monoclinic Pb$_4$SnSSe$_4$(010) slab (space group No. 12), 8.5 Å film; HISS; EA 3.33 eV